Calculated properties

* Cs2LaReN4 (I-4): DFT-PBEsol formation enthalpy -0.7 eV atom⁻¹
* HfSb$_{2}$ (P4/nmm, tetragonal): DFT-PBEsol elastic tensor component C$_{44}$ 28.17 GPa, VRH Poisson's ratio 0.315, polycrystalline longitudinal elastic wave velocity v$_{l}$ 3.895 km s⁻¹, transverse sound velocity v$_{t}$ of the polycrystalline aggregate 2.026 km s⁻¹, Debye temperature (elastic) 235.6 K
* ordered RuSi$_{0.5}$Ge$_{0.5}$ (P$\bar{3}$m1, trigonal), (3+3) SL: PET-MAD-S 1.6 (machine-learned potential) volume 13 Å^3/atom
* PtCo$_{3}$ (P4/mmm, tetragonal): MACE-MPA-0 (machine-learned potential) formation enthalpy 0.0 eV atom⁻¹
* Au$_{3}$RhTi$_{2}$ (P4mm, tetragonal): rMS-RPBEl volume 16 Å^3/atom
* VLaN$_{2}$ (P4/mmm, tetragonal): DFT-PBEsol average DOS within approximately ±0.4 eV of the Fermi level 0.403 states/eV per atom, Hill-averaged shear modulus G$_{H}$ 130.5 GPa, E$_{VRH}$ 318.4 GPa, elastic tensor component C$_{11}$ 464.2 GPa, elastic tensor component C$_{12}$ 144.1 GPa, elastic tensor component C$_{13}$ 87.55 GPa
* Co$_{2}$RuFeSc$_{8}$ (P2$_{1}$2$_{1}$2, orthorhombic), (2+2) SL: DFT-r2SCAN volume 19 Å^3/atom
* YSi$_{2}$ (P6/mmm, hexagonal): r2SCAN+D3(BJ)+SOC calculated energy band gap 0.0 eV [experiment: YSi2 (phase not stated): band gap = 0 eV (metallic, no gap)]
* TaTiNb4Mo6 (Cmmm), 1 + 1 superlattice: DFT-PBEsol average DOS within approximately ±0.4 eV of the Fermi level 0.860 states/eV per atom
* ordered Ta$_{0.5}$Nb$_{0.5}$Cr$_{2}$ (F$\bar{4}$3m, cubic): DFT-r2SCAN formation enthalpy 0.1 eV atom⁻¹
* InScTe$_{2}$ (P$\bar{6}$m2, hexagonal), (4+4) SL: DFT-r2SCAN theoretical density 5.745 g/cm^3, ⟨d$_{NN}$⟩ 3.007 Å, a-axis lattice constant 4.237 Å, lattice parameter c 30.85 Å, mean separation ⟨d⟩ between scandium and its 6 closest neighbors 2.968 Å, mean separation ⟨d⟩ between indium and its 6 closest neighbors 3.290 Å
* AlGa$_{2}$Ni$_{2}$ (P$\bar{3}$m1, trigonal): PET-OMat-S (machine-learned potential) formation enthalpy -0.5 eV atom⁻¹